r²SCAN gives the vacancy–Zr complex (VSi–ZrSi) in quartz (SiO2) [P3_221] (spin-polarized, total moment 1 μB at charge state -1 and 0 μB at charge state -2) (remark: the same atoms are lower as another defect; it has rearranged away from the named sites; this method missed its lab check) a (-1/-2) level relative to the valence band maximum of 3.43 eV and a (-1/-2) level's depth below the conduction band minimum of 3.18 eV.
DD-r2SCAN predicts that the H–N complex (H_i–N_O) in bixbyite In2O3 (total spin moment of 1 μB in the +1 charge state and 0 μB in the 0 charge state, with a metastable structure in the +1 charge state) (remark: one charge is never the lowest (negative U)) has a (+1/0) level relative to the valence band maximum of 1.32 eV and a (+1/0) level's depth below the conduction band minimum of 2.20 eV.
r²SCAN predicts that Sb on the Hf site (SbHf) in zircon-type HfSiO4 (spin-polarized, total moment 0 μB at charge state -3 and 1 μB at charge state -4) (remark: one charge is never the lowest (negative U); this method missed its lab check) has a (-3/-4) level relative to the valence band maximum of 5.83 eV and a (-3/-4) level's depth below the conduction band minimum of 0.16 eV.
DD-r2SCAN gives Ir on In's site in zinc-blende InP [F-43m] (in its lowest form at each charge) (remark: the spin is unsure) a (0/-1) level relative to the valence band maximum of 1.05 eV, a pressure coefficient of the (0/-1) transition level relative to the valence band maximum of 7 meV/GPa and a pressure derivative of the (0/-1) level depth below the conduction-band minimum of 81 meV/GPa.
HSE predicts that the vacancy–S complex (VGa–SAs) in zinc-blende GaAs (spin-polarized, total moment 1 μB at charge state -1 and 0 μB at charge state -2) has a (-1/-2) level relative to the valence band maximum of 0.49 eV and a (-1/-2) level's depth below the conduction band minimum of 0.86 eV.
HISS predicts that the F–F complex (F_i–F_C) in 4H-SiC (k configuration on the C sublattice, M(q = +2) = 0 μ_B, M(q = +1) = 1 μ_B) (remark: this method missed its lab check) has a (+2/+1) level relative to the valence band maximum of 2.80 eV and a (+2/+1) level's depth below the conduction band minimum of 0.88 eV.
DD-RSH-CAM gives B on the O site (BO) in zircon-type ZrSiO4 (remark: an unsure finite-size correction) a (+5/+3) level relative to the valence band maximum of 4.00 eV and a (+5/+3) level's depth below the conduction band minimum of 4.00 eV.
HSE predicts that Pb on Zn's site in MgZnO2 [Pmc21] (an ordered alloy) (remark: spin-orbit coupling matters here, and is left out; the host's gap may be too narrow) has a (+2/+1) level relative to the valence band maximum of 1.46 eV, a (+2/+1) level's depth below the conduction band minimum of 2.40 eV, a (+1/0) level relative to the valence band maximum of 2.09 eV and a (+1/0) level's depth below the conduction band minimum of 1.77 eV.
HSE gives the Ti–S complex (TiHf–SO) in monoclinic HfO2 [P2_1/c] (charge-state-specific ground-state geometry) (remark: its two charges lie on unlike sites or axes; not checked against measurements) a (0/-1) level relative to the valence band maximum of 3.84 eV, a pressure coefficient of the (0/-1) transition level relative to the valence band maximum of -26 meV/GPa and a pressure derivative of the (0/-1) level depth below the conduction-band minimum of 27 meV/GPa.
r2SCAN+rVV10 with HSE06 band edges gives Pt on Mo's site in 3R-MoS2 [R3m] (remark: spin-orbit coupling matters here, and is left out; less sure for a partly filled d or f shell) a (+1/0) level relative to the valence band maximum of 0.17 eV, a (+1/0) level's depth below the conduction band minimum of 1.26 eV, a (0/-1) level relative to the valence band maximum of 0.67 eV and a (0/-1) level's depth below the conduction band minimum of 0.76 eV.
HSE predicts that the N–Ca complex (NO–CaAl) in sapphire (Al2O3) (charge-state-specific ground-state geometry) (remark: the pair may not be bound; not checked against measurements) has a (-1/-2) level relative to the valence band maximum of 4.17 eV, a pressure coefficient of the (-1/-2) transition level relative to the valence band maximum of 12 meV/GPa and a pressure derivative of the (-1/-2) level depth below the conduction-band minimum of 39 meV/GPa.
DD-r2SCAN predicts that Ir on Ti's site in tetragonal SrTiO3 [I4/mcm] (net spin 2 μB at charge +1 and 1 μB at charge 0) (remark: depends on the cell's size; may include a distortion of the host itself) has a (+1/0) level relative to the valence band maximum of 1.85 eV and a (+1/0) level's depth below the conduction band minimum of 1.90 eV.